Simulation summary

Calculations on AgCuI2 [P-4m2] with r2SCAN+rVV10 yield a net magnetic moment μ of 0.0 Bohr magnetons per atom.
With r2SCAN, we obtain for Tb5MgNi2 [I4/mcm] (remark: 4f moments left out) a net magnetic moment μ of 0.0 Bohr magnetons per atom.